Computed values

CH3CHC(ads) → CH2CHC(ads) + H(ads) on Si-terminated PtSi(011) (axes b < a < c); harmonic transition-state theory on optB88-vdW//rev-vdW-DF2 (remark: the same calculation in rev-vdW-DF2 missed its lab check on barriers; the surface itself rearranges); log10 k_fwd (s⁻¹) at 200 °C: 3.1; log10 k_fwd (s⁻¹) at 300 °C: 4.7; log10 k_fwd (s⁻¹) at 400 °C: 5.8
peroxide O-O dimer (self-trapped holes, defect charge +2) in amorphous In-Ga-O (1:5 In:Ga), on atoms within a few Å of an O site at the top of the valence band, originally bonded to Ga at 1.77 Å, Ga at 1.79 Å; HSE06 (relaxed in HSE06) (remark: a learned potential made the glass; not checked against measurements, and a related check on crystals missed; one site in one model); effective electron–electron correlation energy U: -0.13 eV